DFT results

Formula & Symmetry & Method & Remark & Result & experiment \\
\hline
Ag4MgBa5 & P4/mmm & r²SCAN & metallic, and in good metals electrons carry most of the heat & B/G ratio 1.98; longitudinal wave velocity 2.70 km s⁻¹; v_t 1.48 km s⁻¹; average speed of sound 1.65 km s⁻¹; Debye temperature (Θ_D) 150 K; minimum lattice thermal conductivity κ_min 0.29 W/mK & - \\
Al3MgLa & I-4m2 & r²SCAN & - & La-site V_zz 6.43 ×10²¹ V/m²; asymmetry parameter η of the La EFG tensor 0.00; magnitude of C_Q(La) 32.0 MHz; highest nuclear quadrupole resonance frequency of lanthanum 6.86 MHz; Mg-site V_zz -1.20 ×10²¹ V/m²; asymmetry parameter η of the Mg EFG tensor 0.00 & - \\
Zn2Ag6La & P4/mmm & r²SCAN & - & B_0 84 GPa & - \\
Ga2Ni6Gd3 & Im-3m & r²SCAN & - & avg. Bader charge (Gd) 1.24 e; avg. Bader charge (Ni) -0.53 e; avg. Bader charge (Ga) -0.28 e & - \\
AlVGe & P4/nmm & r²SCAN & - & position of the reflectivity dip 540 nm; reflectance R(λ_dip) 44 % & - \\
AlNiTi & P-62m & r²SCAN & - & unscreened Drude ħω_p 2.34 eV; minimum unscreened plasma energy over polarizations 0.78 eV; lowest plasmon energy ħω_pl 16.17 eV; plasmonic quality factor −ε_1/ε_2 at 633 nm 0.02; percentage of solar radiation absorbed by an opaque slab 41 %; luminous transmittance of a 10 nm thick film 19 % & - \\
tin disulfide & R-3m & r2SCAN+rVV10 & - & B_0 36 GPa & SnS2 (berndtite, P-3m1): bulk modulus = 29 GPa (single crystal, linear P-V fit to 5 GPa, static compression) \\
Co9LaGe4 & I4/mcm & r²SCAN & - & cell volume per atom 13.4 Å^3/atom & - \\
FeRh2Si & Cmcm & r²SCAN & - & ⟨ε_2^inter⟩ (800–2500 nm) 28 & - \\
Fe12CaB6 & R-3m & r²SCAN & - & ρλ along the worst axis 16.8 ×10⁻¹⁶ Ω m²; degree of transport spin polarisation 62 % & - \\
TlFrF2 & C2/m & r²SCAN & - & theoretical bandgap 4.09 eV & - \\
Ga2Rh3Y & P6/mmm & r²SCAN & metallic, and in good metals electrons carry most of the heat & B/G ratio 2.00; longitudinal wave velocity 5.54 km s⁻¹; v_t 3.04 km s⁻¹; average speed of sound 3.38 km s⁻¹; Debye temperature (Θ_D) 393 K; minimum lattice thermal conductivity κ_min 0.98 W/mK & - \\
BaPdZnSi2 & I-4m2 & r²SCAN & - & electron occupation of the 5p subshell per barium atom 6.0; DOS-weighted average of E − E_F over occupied Ba 5p states -12.97 eV; electron occupation of the 4d subshell per palladium atom 9.4; DOS-weighted average of E − E_F over occupied Pd 4d states -3.22 eV; electron occupation of the 3d subshell per zinc atom 10; DOS-weighted average of E − E_F over occupied Zn 3d states -7.48 eV & - \\
Mg6RuGa2 & P-62m & r²SCAN & - & 11 component of the elastic stiffness tensor in Voigt notation 126 GPa; 12 component of the elastic stiffness tensor in Voigt notation 32.1 GPa; 13 component of the elastic stiffness tensor in Voigt notation 33.5 GPa; 33 component of the elastic stiffness tensor in Voigt notation 100 GPa; 44 component of the elastic stiffness tensor in Voigt notation 30.8 GPa & - \\
Sn3In2Ba & P6/mmm & r²SCAN & - & electron occupation of the 5s subshell per tin atom 1.6; DOS-weighted average of E − E_F over occupied Sn 5s states -6.64 eV; electron occupation of the 5p subshell per tin atom 2.6; DOS-weighted average of E − E_F over occupied Sn 5p states -2.94 eV & - \\
C24H28N4O4 & P-1 & r2SCAN+rVV10 & - & ΔE_f -0.06 eV/atom & - \\